Simulation summary

Task: estimate the HSE06+SOC result for holes in Ba2Zn2O2TeSe (P3m1, trigonal).
Answer: highest power factor over relaxation time (300 K) 4.1 ×10¹⁰ W/(m K² s), highest power factor over relaxation time (600 K) 7.1 ×10¹⁰ W/(m K² s) and highest power factor over relaxation time (900 K) 9.6 ×10¹⁰ W/(m K² s)